| formula | symmetry | case | method | remark | result |
|---|---|---|---|---|---|
| β-Na₂PO₃F | - | - | r²SCAN | - | effective mass of electrons 0.54 m₀ |
| monoclinic In₃CuLa₃ | C2/m | - | r²SCAN | - | average volume of lanthanum atoms by Bader partitioning 26.8 Å3; average volume of copper atoms by Bader partitioning 22.1 Å3; average volume of indium atoms by Bader partitioning 34.3 Å3 |
| ScZnSi | P63/mmc | - | r²SCAN | - | Sc 3d contribution to N(E_F) in states per eV per Sc atom 0.35; Zn 3d contribution to N(E_F) in states per eV per Zn atom 0.008; Si 3p contribution to N(E_F) in states per eV per Si atom 0.092 |
| half-Heusler TiIrSb | F-43m | - | r²SCAN | - | ∂E_g/∂p 3.6 meV/GPa; calculated ∂E_g/∂(ln V) -0.61 eV; calculated volume deformation potential of the minimum direct band gap -1.85 eV; bulk modulus under hydrostatic loading 172 GPa |
| orthorhombic FeOF | Pnma | - | r2SCAN+U shifted to the HSE06 gap | - | refractive index along the a axis at 589 nm 1.85; index of refraction along b at a wavelength of 589 nm 2.04; refractive index for 589 nm light polarised parallel to the c-axis 2.03 |
| monoclinic RbTe₆ | C2/c | - | r2SCAN+rVV10 | - | Rb 4p PDOS per atom integrated over occupied states 6.0; mean energy of the filled rubidium 4p states measured from the Fermi level -11.45 eV; Te 5s PDOS per atom integrated over occupied states 1.9; mean energy of the filled tellurium 5s states measured from the Fermi level -11.37 eV; Te 5p PDOS per atom integrated over occupied states 4.1; mean energy of the filled tellurium 5p states measured from the Fermi level -2.98 eV |
| Sc4IrAg | F-43m | - | r²SCAN | - | CIELAB lightness L* 82; a* (CIELAB colour) -5; CIE b* 7; CIELAB chroma 9 |
| rhombohedral Zr₄CaSe₈ | R3̄m | - | r2SCAN+rVV10 | - | formation energy from the elements -1.7 eV/atom |
| Y8P3Se4S | R-3m | - | r²SCAN | - | imaginary part of the dielectric constant due to interband transitions at 0.5 eV 28; imaginary part of the dielectric constant due to interband transitions at 0.75 eV 6.4; imaginary part of the dielectric constant due to interband transitions at 1 eV 4.3; imaginary part of the dielectric constant due to interband transitions at 1.25 eV 12; imaginary part of the dielectric constant due to interband transitions at 1.5 eV 5.3; imaginary part of the dielectric constant due to interband transitions at 2 eV 2.2 |
| Ba4InGe3 | Pmm2 | - | r²SCAN | - | elastic stiffness constant C11 59.1 GPa; elastic stiffness constant C12 19.2 GPa; elastic stiffness constant C13 12.8 GPa; elastic stiffness constant C22 62.1 GPa; elastic stiffness constant C23 21.9 GPa; elastic stiffness constant C33 47.8 GPa |
| monoclinic CuIr₂La₂ | C2/c | - | r²SCAN | - | D(E_F) 0.57 per eV per atom |
| orthorhombic Ga₉Mn₂Sc₃ | Immm | - | r²SCAN | - | atomic volume 17 Å³ per atom |
| triclinic C₆H₁₀N₂₀O₆ | P1̄ | - | HSE06 | - | calculated band gap E_g 2.7 eV |
| orthorhombic ordered LaGe₀.₅Si₁.₅ | Imm2 | - | r²SCAN | - | D(E_F) 0.47 per eV per atom |
| tetragonal Au₄NiMg₂ | I4/mmm | - | r²SCAN | metallic, and in good metals electrons carry most of the heat | κ_e (Wiedemann–Franz, 300 K) 43 W/(m K); B/G ratio 2.88; longitudinal sound velocity 3.69 km/s; transverse sound velocity 1.80 km/s; Debye sound velocity v_D 2.02 km/s; Debye temperature T_D 233 K; κ_L,min 0.61 W/(m K) |
| trigonal PdIrRh | P3̄m1 | Mössbauer hyperfine parameters of 193Ir | r²SCAN | - | chemical isomer shift of Ir relative to iridium metal 0.26 mm/s |
| monoclinic Sb₂Se | P2₁/m | - | r2SCAN+rVV10 | - | D(E_F) 0.041 per eV per atom |
| orthorhombic Mn₂BaO₃ | Immm | - | r2SCAN+U | - | elastic stiffness constant C44 64.6 GPa; elastic stiffness constant C55 38.0 GPa; elastic stiffness constant C66 66.6 GPa |
| monoclinic C₂H₃CuN₄S | P2₁/c | - | r2SCAN + SOC | - | valence-band spin splitting 0.00 meV; linear spin-splitting coefficient for holes 0.00 eV Å; spin splitting Δ_CB 0.00 meV; CB spin-splitting coefficient α 0.00 eV Å |
| monoclinic TlNaK₂O₃ | P2₁/c | - | HSE06 | - | calculated smallest direct band-gap energy E_g,dir 2.66 eV; calculated energy gap including spin-orbit interaction 2.67 eV; calculated min. direct gap (incl. SOC) 2.67 eV |
| tetragonal Al₂RhMgBa | P4/mmm | - | r²SCAN | - | d_NN(Rh–Al) 2.41 Å; d_NN(Mg–Rh) 2.53 Å; d_NN(Ba–Mg) 3.41 Å |
| tetragonal ordered Mg₂.₅Zn₀.₅Ag₂ | P4/mmm | - | r²SCAN | - | bare conduction-electron plasma energy E_p 7.55 eV; smallest principal value of unscreened ħω_p 7.04 eV; lowest plasmon frequency 8.75 eV; negative of the ratio of the real to the imaginary part of the permittivity at 633 nm 1.4; opaque-surface solar absorptance α_sol 18 %; daylight transmission at 10 nm thickness 21 % |
| orthorhombic PtRuCoTa | Pmmm | - | r²SCAN | - | logarithmic derivative of the magnetic moment with respect to volume 1.90; bulk modulus under hydrostatic loading 253 GPa |
| tetragonal Ga₂Cu₄TiMg | P4/mmm | - | r²SCAN | - | formation energy from the elements -0.2 eV/atom |